DFT results

[WC] δ-TaNi₃, -0.5% biaxial strain parallel to (001): N(E) within ~0.2 eV of EF = 0.614 states/eV per atom
[DFT-r2SCAN] TiV₃O₈ (Pm, #6), shear strain of +3.6% between the [100] and [010] directions: magnetic moment = 0.25 μ_B/atom
[DFT-PBEsol] Mg₂Cd₂HgTe₅ (Cm, #8), -1% biaxial strain parallel to (001): V/N = 33.7 Å³/atom
[vdW-DF2] LaPt2Zn2 (I4/mmm) (remark: without LO-TO splitting): highest phonon wavenumber at q = 0 (without LO–TO splitting) = 179 cm^-1
[DFT-HSE06] Sc₂S₂Se (Immm, #71), shear strain of +4.5% between the [001] and [100] directions: mean NN distance = 2.559 Å, shortest Se–neighbor distance in the first coordination shell = 2.645 Å, longest Se–X distance (X = first-shell neighbor) = 2.754 Å
[OFR2] MgGeO3 (P21/m): hole conductivity effective mass (directional harmonic mean) = 3.214 m_0
[MACE-MPA-0 (machine-learned potential)] HfTi3S8 (C2/m) (remark: doubtful: it relaxed to a cell whose proportions differ from the given one's by over 8%): polycrystalline shear modulus in the Voigt-Reuss-Hill approximation = 29.82 GPa, Hill-averaged Young's modulus = 79.32 GPa, Voigt-Reuss-Hill Poisson ratio ν_VRH = 0.330, polycrystalline longitudinal sound velocity = 5.469 km s⁻¹, polycrystalline transverse sound velocity = 2.755 km s⁻¹, elastic-constant Debye temperature TD = 336.7 K
[DFT-r2SCAN] LuHOSe (P21/m): compression modulus = 75 GPa
[DFT-HSE06] WTe₃ (Cmcm, #63), shear strain of +1.8% between the [001] and [100] directions: computed band gap Eg = 0.00 eV
[BEEF-vdW] La₂Sc₄Bi₂S (Cm, #8) (remark: doubtful: it includes the strain energy of another functional's geometry): enthalpy of formation = -0.69 eV per atom
[DFT (LDA)] Sc4SnAsTe2 (P2/m): N(E) within ~0.2 eV of EF = 0.390 states/eV per atom
[WC] Ba₃GeS₄ (P4/mmm, #123), constrained to the Ba₃SnS₄ lattice: computed band gap Eg = 1.37 eV
[vdW-DF2] BaCaRu₂O₆ (P3m1, #156) (remark: doubtful: it includes the strain energy of another functional's geometry): enthalpy of formation = -2.06 eV per atom
[DFT-PBEsol] CuPbH₆ (R3̄m, #166): enthalpy of formation = 0.39 eV per atom
[HSE12s] Ba₃Sr₃Pb₂SbGe₃ (C2, #5), +2% equibiaxial strain in (010), other strain components zero: computed band gap Eg = 0.00 eV
[DD-r2SCANH] AgAlO₂ (silver aluminum oxide) (P6₃/mmc, #194): computed band gap Eg = 3.27 eV [observed: AgAlO2 (β, cristobalite type): band gap = 2.83 eV]
[DFT (LDA)] SrPbZrVO₆ (F4̄3m, #216): magnetic moment = 0.10 μ_B/atom
[OFR2] Hg₅Al₂ (I4/mmm, #139), at 2.5 GPa: computed band gap Eg = 0.00 eV
[DFT-r2SCAN] InGa₅P₂Sb₄ (P3m1, #156), +1.5% equibiaxial strain in (0001), other strain components zero: mean NN distance = 2.560 Å, shortest P–neighbor distance in the first coordination shell = 2.384 Å, longest P–X distance (X = first-shell neighbor) = 2.563 Å
[GAM] Ni3Pt2Ag (Cm), on the lattice of Ru3Pt2Ag: magnetic moment = 0.47 μ_B/atom
[PBEsol+DMFT] MnNi₃S₄ (P4̄3m, #215): largest lasting magnetic moment of any d shell in the paramagnetic regime = 0.096 μ_B, largest instantaneous d-shell magnetic moment = 1.978 μ_B, quasiparticle mass enhancement = 1.330
[DFT-r2SCAN] SrAgCl₆ (R3̄m, #166): V/N = 26.5 Å³/atom
[r2SCAN+D3(BJ)] Sr₃Ta₂TiO₉ (P3̄m1, #164), uniaxial strain ∥ [112̄0]: -2.4%: V/N = 12.5 Å³/atom
[PET-OMat-S (machine-learned potential)] HfPdCo (I4mm, #107): wavenumber of the lowest-lying optical phonon at the Brillouin zone centre (negative if imaginary) = 116.6 cm^-1